| Compound | Symmetry | Case | Method | net magnetic moment μ [Bohr magnetons per atom] |
|---|---|---|---|---|
| FeCoPd4Ni10 | #12 | uniaxially strained by +1% along [010], zero transverse strain | BEEF-vdW | 0.7 |